Simulation summary

1. TiNb3S8 [P-3m1], -3% biaxial strain in the (0001) plane: DFT-LDA average DOS within approximately ±0.4 eV of the Fermi level 0.456 states/eV per atom
2. La8Cu2Ag [C2/m], on the lattice of La8Au2Ag: r2SCAN meta-GGA average DOS within approximately ±0.4 eV of the Fermi level 1.053 states/eV per atom